Crystal & Symmetry & System & Functional & Remark & Result \\
\hline
tetragonal Cr2Rh3 & I4/mmm & neutral antisite Cr on the Rh sublattice (next to 4 Cr and 8 Rh), Cr-rich environment, 25 atoms per supercell & PBEsol & - & E_f 0.60 eV \\
monoclinic Y2C3N6 & C2/m & Ag at the Y position, 1 of 6 replaced & r2SCAN & doubtful & total magnetization of the cell 0.500 μ_B; largest local magnetic moment (spin contribution) 0.080 μ_B \\